Simulation summary

When an In atom (bonded to 5 O; 2.76 Å from the defect) at interstitial H (charge -1; as a hydroxyl; nearest metals Zn at 2.3 Å, Ga at 2.3 Å, In at 2.6 Å, In at 2.8 Å and In at 2.8 Å) in low-density a-InGaZnO4 model with ρ = 4.75 g·cm⁻³ is calculated with DFT (r2SCAN) (remark: not checked against measurements; a learned potential made the glass; it may ionize in a larger cell; metals trap two of the electrons, and in HSE06 such forms are almost never as stable as charge +1; includes a lasting rearrangement of the glass; without the cell's charged background, about 0.2 eV higher per unit of positive charge; with the core hole its sign may differ), the initial-state In 1s binding-energy shift (relative to its element's mean in the defect-free film) is 0.31 eV and the initial-state In 1s binding-energy shift (relative to the same atom without the defect) is -0.04 eV.